DFT results

| Compound | Space group | System | Functional | Result |
|---|---|---|---|---|
| orthorhombic Rb2 S5 U2 | Cmce | - | r2SCAN+rVV10 | mean Rb Bader volume 27.4 Å³; mean U Bader volume 18.9 Å³; mean S Bader volume 28.1 Å³ |
| tetragonal Ge1 Ni9 Zn2 | P4/mmm | - | r2SCAN meta-GGA | 3d orbital population per Ni atom (occupied states) 8.9; Ni 3d-band center vs. E_F (occupied states) -1.94 eV; 3d orbital population per Zn atom (occupied states) 10; Zn 3d-band center vs. E_F (occupied states) -7.24 eV; 4s orbital population per Ge atom (occupied states) 1.5; Ge 4s-band center vs. E_F (occupied states) -9.79 eV |
| Ba10LaBi9O30 | P-1 | - | r2SCAN meta-GGA | hole effective mass at 10 degrees from the crystallographic a direction 0.64 m_e; effective mass of holes in a direction inclined at 14° to [1−1−1] 0.73 m_e; effective mass of holes in a direction inclined at 11° to [01−1] 2.2 m_e |
| triclinic Hf2 N2 O1 | P1 | - | r2SCAN meta-GGA | Pugh's ductility index (B/G) 2.07; longitudinal wave velocity 5.95 km s⁻¹; shear sound velocity 3.22 km s⁻¹; average sound velocity 3.60 km s⁻¹; Debye characteristic temperature 459 K; amorphous limit of the lattice thermal conductivity 1.3 W/m-K |
| Cs3Na2SnP3 | Cmce | - | r2SCAN+rVV10 shifted to the HSE06 gap | index of refraction along a at a wavelength of 589 nm 3.12; refractive index at 589 nm for light polarized along b 3.09; refractive index along the c axis at 589 nm 2.84 |
| Ce2CoRu3 | R-3m | 99Ru Mössbauer spectrum | r2SCAN meta-GGA | δ(Ru) relative to metallic Ru 0.08 mm/s; signed quadrupole coupling constant (QCC) of Ru 0.85 mm/s; zz component of the Ru electric-field-gradient tensor in its principal axis system 11.0 ×10²¹ V/m²; EFG asymmetry parameter η at the Ru site 0.77 |
| tetragonal C10H6CaN4O4 | I4_1/amd | - | r2SCAN+rVV10 shifted to the HSE06 gap | refractive index at 589 nm (E ⊥ c) 1.69; refractive index along the c axis at 589 nm 1.85 |
| tetragonal Ni1 O1 S1 Sr1 | P4/nmm | - | HSE06 hybrid DFT | computed minimum vertical gap between the valence and conduction bands 2.74 eV |